r²SCAN+rVV10 predicts that a short-circuited Pt(111)/wurtzite Al0.67Sc0.33N(0001)/Pt(111) capacitor (6 cation planes thick, ordered alloy with zigzag chains of the rarer cation, fcc Pt strained to fit the film, abrupt single-domain model, at the interface that the polarization points away from) (remark: not checked against measurements) has an Al(film)–Pt(electrode) contacts per unit interface area of 21.7 per nm², a smallest interatomic separation between film-side Al and electrode-side Pt of 3.01 angstrom and a mean separation of film Al and electrode Pt atoms in contact across the interface of 3.05 angstrom.